magnesium zirconium selenide MgZrSe2 [P6_3/mmc] by DFT-HSE06 -> calculated minimum direct band gap 1.278 eV
vanadium telluride V5Te4 [I4/m] by MACE-MPA-0 (machine-learned potential) -> ΔHf -0.30 eV per atom
intermetallic NbV4Pt5 [P4/mmm], point defect Au_{Pt} (site 3 of 3), 10% Au by DFT (LDA) -> N(E) within ~0.4 eV of EF 0.878 states/eV per atom
(100)-oriented ordered GaP0.4Sb0.6 surface [Imm2], 6.2 Å film by DFT-PBEsol -> ionization energy 4.93 eV
Ga3AlSeTe5 [Cm], As substituting for Te (site 2 of 5), 1 in 15 by DFT-HSE06 (remark: doubtful: it includes the strain energy of another functional's geometry) -> substitution energy 0.91 eV
Pd2NiGe4 [C2/m] by DFT-r2SCAN -> N(E) within ~0.4 eV of EF 0.387 states/eV per atom
(110)-oriented intermetallic ScAu2Zn surface [Fm-3m], 4.6 Å film by DFT-r2SCAN -> surface energy γ 1.08 J m⁻²
intermetallic TaRhNiZn [I-4m2] by DFT-PBEsol -> volume 13.5 Å3/atom
w-BN [P63mc], Fe substituting for B, 1 in 36 by DD-RSH-CAM -> calculated largest gap near EF 5.480 eV, calculated E_gap (HOMO-LUMO) 5.480 eV, total spin moment ms of the cell 5 μB, maximum spin magnetic moment on a single atom 3.960 μB [expt.: undoped BN (h-BN, P63/mmc): band gap = 5.9 eV (approximate)]
SrNiCu2Ga4 [R-3m], (10-10) surface, 5.9 Å film by DFT-r2SCAN -> workfunction 4.02 eV
ordered In0.5Ga0.5P [Cm] by DFT-r2SCAN -> ΔHf -0.43 eV per atom
Sb2SSe2 [R3m], atomically thin sheet, 2 layers by PBEsol+D3 (remark: doubtful) -> E_vac − E_CBM 5.83 eV
YSc2Zn [P4mm], neutral Zn-on-Sc antisite (13-fold site), 32-atom cell, from the pure elements by DFT-r2SCAN -> formation enthalpy 0.01 eV
intermetallic Ce2Pd2In [P4/mbm] by DFT-r2SCAN -> maximum spin magnetic moment on a single atom 0.819 μB
Y4PtIn3 [P4/mmm] by DFT-PBEsol -> volume 24.3 Å3/atom
CoScBN [P4/nmm], neutral point defect V_{N}, 32-atom cell by DFT-r2SCAN -> N(E) within ~0.4 eV of EF 0.385 states/eV per atom
C15 Cr2Nb, point defect Sn_{Nb}, 1 in 8 by DFT-PBEsol -> substitution energy 0.03 eV
intermetallic Sc3HfCu2 [P4mm] by DFT-r2SCAN -> net magnetic moment μ 0.28 Bohr magnetons per atom
Fe9Se7S [F-43m] by DFT-HSE06 (remark: doubtful) -> maximum spin magnetic moment on a single atom 3.159 μB
cesium iridium fluoride Cs3IrF6 [C2/m] by DFT-r2SCAN -> calculated largest gap near EF 3.079 eV, calculated E_gap (HOMO-LUMO) 3.079 eV
CoO8Cl2, atomically thin sheet by DFT-HSE06 -> ionization energy 9.35 eV
SrPdAg4 [F-43m], neutral Sr vacancy, 24-atom cell, from the pure elements by DFT-PBEsol -> formation enthalpy 3.30 eV
intermetallic Mg2Zn3Ga4 [Fmmm], point defect In_{Ga}, 1 in 16 by BEEF-vdW (remark: doubtful: it includes the strain energy of another functional's geometry) -> substitution energy 0.20 eV
intermetallic Nb4Ru5Ir [P-1], neutral point defect V_{Nb} (9-fold site), 30-atom cell by DFT-r2SCAN -> mean outward displacement of first-shell atoms from the defect site -0.038 Å, maximum host-atom displacement 0.191 Å